{"compound": "SiHCl/Ti₅Si₃(0001) with mixed Si/Ti termination", "method": "rev-vdW-DF2", "remark": "this method missed its lab check; the program warned about an electronic state", "formation energy (against SiH4(g), HCl(g) and H2(g)) [eV]": -2.65}
{"compound": "amorphous mixed oxide of indium, gallium and zinc in the atomic proportions 1:4:1", "system": "O atom (bonded to 2 Ga and 1 Zn at 1.81 to 1.89 Å), quenched sample no. 1, free of defects", "method": "r2SCAN", "remark": "such values missed their lab check; a learned potential made the glass", "quadrupole coupling C_Q of ¹⁷O [MHz]": 5.75, "field-gradient asymmetry η": 0.49}
{"compound": "ZrMoSi", "space_group": "Pnma", "system": "r2SCAN cell and atomic positions, with c > a > b", "method": "LAK", "mean Fermi velocity [×10⁵ m/s]": 4.14}
{"compound": "zero-bias MIM junction of FE Hf₀.₅Zr₀.₅O₂(111) (Pca2_1) with Ru(0001) on both sides", "system": "6 cation planes thick, ordered alloy, hcp Ru strained to fit the film, abrupt single-domain model, polarization counted from cubic fluorite, with Si in place of all the outermost cations at its top interface, polarized toward the top interface, planes counted from the interface that the polarization points away from", "method": "r2SCAN+rVV10", "remark": "not checked against measurements; the film became distorted at an interface", "mean cation Bader charge in cation plane 1 [e]": 2.57, "mean cation Bader charge in cation plane 2 [e]": 2.67, "mean cation Bader charge in cation plane 3 [e]": 2.67, "mean cation Bader charge in cation plane 4 [e]": 2.67, "mean cation Bader charge in cation plane 5 [e]": 2.67, "mean cation Bader charge in cation plane 6 [e]": 2.78}
{"compound": "low quartz (SiO₂)", "system": "Si vacancy (VSi), charge -1, spin 1/2, about C1 symmetry, nucleus: Si with 4 O at 1.61 to 1.64 Å, 1.64 Å from the atom with the most spin", "method": "HSE06", "remark": "this charge is never the stable one; the isotropic part lacks core polarization", "principal ²⁹Si hyperfine value (smallest in size) [MHz]": 37.7, "principal ²⁹Si hyperfine value (middle in size) [MHz]": 40.3, "principal ²⁹Si hyperfine value (largest in size) [MHz]": 42.0}
{"compound": "hydroxylated monoclinic ZrO₂(-111) facet bearing 4.5 bridging OH groups per square nanometer", "system": "reaction O-H* + RuCp2 → O-Ru(C5H5)* + CpH (RuCp2 = bis(cyclopentadienyl)ruthenium), A = 1.33 nm² per cell", "method": "r2SCAN+rVV10", "Bader charge of the reacting O atom at the transition state [e]": -1.26, "Bader charge of the reacting H atom at the transition state [e]": 0.22, "Bader charge of the reacting Ru atom at the transition state [e]": 0.77}
{"compound": "gas-phase reaction In(NEt2)3 + H2O → In(NEt2)2(OH) + HNEt2", "method": "transition-state theory on r2SCAN-D4//PBE0-D3(BJ)", "remark": "not checked against measurements; the saddle lies below the separated products; the reactants first form a complex; the barrier from the reactants' complex may be much higher; at the collision or kT/h limit", "log10 of the rate per molecule in s⁻¹ under 100 Pa of the co-reactant (200 °C)": 7.0, "log10 of the rate per molecule in s⁻¹ under 100 Pa of the co-reactant (300 °C)": 6.9}
{"compound": "β-Si₃N₄(0001) with mixed NH₂ (6.0 per nm²) and NH (6.0 per nm²) termination", "system": "reaction N-SiCl3* + NH3 → N-SiCl2(NH2)* + HCl (co-reactant's ligand exchange; following N-H* + SiCl4 → N-SiCl3* + HCl; the grafted Si is bonded to one NH of the surface), A = 1.50 nm² per surface cell", "method": "r2SCAN+rVV10", "remark": "this method missed its lab check on barriers", "activation barrier (from the adsorbed state) [eV]": 0.50, "transition-state energy (relative to the separated reactants) [eV]": 0.13, "reverse barrier (from the adsorbed products) [eV]": 0.98, "overall barrier (largest rise from any state to a later one, desorption included) [eV]": 1.14}
{"compound": "F at the Σ7 (21-30) symmetric tilt boundary about [0001] in hcp Ru", "system": "solute in place of Ru, solute density per area 3.28 nm⁻²", "method": "r2SCAN + Landauer transport", "remark": "this method missed its lab check on pure metals' clean boundaries; the solute changed the boundary's structure", "specific resistance added to the clean boundary's [fΩ m²]": 0.037, "specific resistance [fΩ m²]": 0.614, "mean electron reflection probability [%]": 47.3, "Landauer conductance per area [×10¹⁵ S/m²]": 0.7714}
{"compound": "neutral B atom interacting with a neutral Ni atom in vacuum", "system": "lowest electronic state found, positive when Ni carries the partial positive charge", "method": "scalar-relativistic r2SCAN", "dipole moment (0.35 Å apart) [D]": -0.32, "dipole moment (0.4 Å apart) [D]": -0.64, "dipole moment (0.45 Å apart) [D]": -0.98, "dipole moment (0.5 Å apart) [D]": -1.26, "dipole moment (0.6 Å apart) [D]": -1.73, "dipole moment (0.7 Å apart) [D]": -0.53}
{"compound": "clean Ge(001) 2×1", "system": "reaction GeH4(g) → GeH3* + H* (dissociative adsorption; GeH3 goes to the Ge atom and H to the Ga atom) at the two atoms of one dimer (bare Ge and bare Ga), A = 2.56 nm² per surface cell", "method": "r2SCAN+rVV10", "zero-point correction to the activation barrier (from the adsorbed state) [eV]": -0.04, "zero-point correction to the transition-state energy (relative to the separated reactants) [eV]": -0.03, "zero-point correction to the adsorption energy before reaction [eV]": 0.01, "zero-point correction to the reaction energy (from the separated reactants to the product) [eV]": 0.01}
{"compound": "the gas-phase dissociation Ta(O)Me2 → TaMe2 + O", "method": "CCSD(T)//ωB97X-D3(BJ)", "remark": "not checked against measurements; spin-contaminated", "bond dissociation energy at 0 K [eV]": 8.35}
{"compound": "SiF3I adsorbed on Si-terminated NbSi2(10-12)", "method": "rev-vdW-DF2", "remark": "this method missed its lab check", "adsorption energy (negative if bound) [eV]": -0.35, "formation energy (against HF(g), SiH4(g), HI(g) and H2(g)) [eV]": -4.77}
{"compound": "short-circuited metal-ferroelectric-metal capacitor of P4mm PbTiO₃(001) with VO₂-terminated SrVO₃(001) as the metal", "system": "film: 17 cation layers, termination: PbO, electrodes: SrVO₃ (cubic perovskite) strained to the film, model: abrupt single-domain", "method": "PBEsol on r2SCAN+rVV10 geometries", "remark": "not checked against measurements; carriers spilled into the film in r2SCAN+rVV10, so barriers and fields reflect a pinned band edge, not the interface", "out-of-plane electric field in the film (negative if it opposes the polarization) [MV/cm]": -3.0}
{"compound": "bare Cu(111)", "system": "tricarbonyl(trimethylenemethane)ruthenium adsorbed on a full inhibitor layer of CF3COOH (bound by CF3COOH → C2O2F3* + ½ H2; 6.1 per nm²), less one molecule per cell,, 1.48 nm² cell", "method": "transition-state theory on r2SCAN+rVV10", "remark": "not checked against measurements; with estimated vibrations", "Arrhenius activation energy of molecular desorption (250 °C) [eV]": 0.55, "log10 of the prefactor of molecular desorption in s⁻¹ (250 °C)": 17.6, "log10 of the rate constant of molecular desorption in s⁻¹ (150 °C)": 10.9, "log10 of the rate constant of molecular desorption in s⁻¹ (250 °C)": 12.2, "log10 of the rate constant of molecular desorption in s⁻¹ (350 °C)": 13.1}
{"compound": "an isolated pair of neutral Mn and W atoms", "system": "lowest electronic state found, classical scattering by the repulsive part of the potential, by centre-of-mass energy", "method": "scalar-relativistic ωB97M-V", "remark": "not checked against measurements", "momentum-transfer cross section (at 100 eV) [Å²]": 3.81, "momentum-transfer cross section (at 300 eV) [Å²]": 2.56, "momentum-transfer cross section (at 1000 eV) [Å²]": 1.52, "momentum-transfer cross section (at 3000 eV) [Å²]": 0.840}